First-principles data

compound, symmetry, functional, result, observed
Sc₃As₂S, I4/mmm, r2SCAN, density ρ 4.47 g cm⁻³; formation energy ΔEcp relative to the most competing phases 10 meV/atom; electronic DOS g(EF) 0.28 per eV per atom, -
PdBi, P6₃/mmc, r²SCAN+rVV10, density ρ 11.75 g cm⁻³; formation energy ΔEcp relative to the most competing phases -44 meV/atom; cohesive energy Ec 3.80 eV per atom; electronic DOS g(EF) 0.42 per eV per atom, "density 11.88 g/cm³ (sobolevskite, X-ray density)"
Y₂PdSi₃, P6/mmm, r2SCAN, density ρ 5.24 g cm⁻³; formation energy ΔEcp relative to the most competing phases -67 meV/atom; cohesive energy Ec 5.36 eV per atom; electronic DOS g(EF) 0.35 per eV per atom, -
LiLaHoAl, F-43m, r2SCAN, density ρ 5.36 g cm⁻³; formation energy ΔEcp relative to the most competing phases 31 meV/atom; electronic DOS g(EF) 0.77 per eV per atom, -
Sc₂NCl₂, P3̄m1, rev-vdW-DF2, density ρ 3.41 g cm⁻³; formation energy ΔEcp relative to the most competing phases -47 meV/atom; electronic DOS g(EF) 0.30 per eV per atom, -
MgPd₂Sn, Fm3̄m, PBE, density ρ 8.59 g cm⁻³; formation energy ΔEcp relative to the most competing phases -44 meV/atom; cohesive energy Ec 3.69 eV per atom; electronic DOS g(EF) 0.36 per eV per atom, -
LiBiS₂, R3̄m, r2SCAN, density ρ 5.40 g cm⁻³; formation energy ΔEcp relative to the most competing phases -5 meV/atom; cohesive energy Ec 3.29 eV per atom, -
PbZn(SCN)₄, C2, r2SCAN, density ρ 2.76 g cm⁻³; formation energy ΔEcp relative to the most competing phases 309 meV/atom; cohesive energy Ec 4.62 eV per atom, PbZn(SCN)4 (orthorhombic): density 2.97 g/cm³
MoNO₃(AsO₄), C2, r²SCAN+D4, density ρ 3.44 g cm⁻³; formation energy ΔEcp relative to the most competing phases 124 meV/atom, -
Rb₂ZrF₆, P3̄m1, r2SCAN, density ρ 4.03 g cm⁻³; formation energy ΔEcp relative to the most competing phases -12 meV/atom; cohesive energy Ec 5.06 eV per atom, -
RbCl3, R-3m, r²SCAN+rVV10, density ρ 2.86 g cm⁻³; formation energy ΔEcp relative to the most competing phases 20 meV/atom; cohesive energy Ec 2.47 eV per atom, -
YZn12, I4/mmm, PBE, density ρ 7.09 g cm⁻³; formation energy ΔEcp relative to the most competing phases -6 meV/atom; cohesive energy Ec 1.53 eV per atom; electronic DOS g(EF) 0.20 per eV per atom, -
LiPtH, P4/mmm, r2SCAN, density ρ 11.62 g cm⁻³; formation energy ΔEcp relative to the most competing phases 33 meV/atom; cohesive energy Ec 3.69 eV per atom; electronic DOS g(EF) 0.20 per eV per atom, -
TlClO3, R3m, r2SCAN, density ρ 5.59 g cm⁻³; formation energy ΔEcp relative to the most competing phases 171 meV/atom; cohesive energy Ec 2.72 eV per atom, density 5.5 g/cm³ (trigonal)
Pb₂OF₂, C2/c, r²SCAN+rVV10, density ρ 8.65 g cm⁻³; cohesive energy Ec 4.19 eV per atom, Pb2OF2 (phase not stated): density 8.16 g/cm³ (tetragonal)
Th2BeAl2Ge, Imm2, r2SCAN, density ρ 7.72 g cm⁻³; formation energy ΔEcp relative to the most competing phases 40 meV/atom; cohesive energy Ec 5.02 eV per atom; electronic DOS g(EF) 0.18 per eV per atom, -
Cu₂SnS₃, Cc, r2SCAN, density ρ 4.74 g cm⁻³; formation energy ΔEcp relative to the most competing phases 19 meV/atom; cohesive energy Ec 3.74 eV per atom, "density 4.708 g/cm³ (monoclinic, single crystal, X-ray density)"
MgZnGa, Imm2, PBEsol, density ρ 5.13 g cm⁻³; electronic DOS g(EF) 0.33 per eV per atom, -
Ca₂ScSbO₆, P2₁/c, r2SCAN, density ρ 4.68 g cm⁻³; formation energy ΔEcp relative to the most competing phases -54 meV/atom; cohesive energy Ec 5.74 eV per atom, -
VSbO₅, P2₁/m, r²SCAN+rVV10, density ρ 5.17 g cm⁻³; formation energy ΔEcp relative to the most competing phases 120 meV/atom; cohesive energy Ec 5.03 eV per atom, -
Pd3H2, P-3m1, r²SCAN+rVV10, density ρ 10.86 g cm⁻³; formation energy ΔEcp relative to the most competing phases 17 meV/atom; cohesive energy Ec 3.67 eV per atom; electronic DOS g(EF) 0.25 per eV per atom, -
Na₃SbS₄, I4̄3m, r2SCAN, density ρ 2.87 g cm⁻³; formation energy ΔEcp relative to the most competing phases 5 meV/atom; cohesive energy Ec 3.13 eV per atom, -
BeAs, P4/nmm, r²SCAN+rVV10, density ρ 4.09 g cm⁻³; cohesive energy Ec 3.39 eV per atom; electronic DOS g(EF) 0.23 per eV per atom, -
cotunnite-type SnCl₂, Pnma, optB86b-vdW, density ρ 4.06 g cm⁻³; formation energy ΔEcp relative to the most competing phases -295 meV/atom, density 3.95 g/cm³ (given as specific gravity)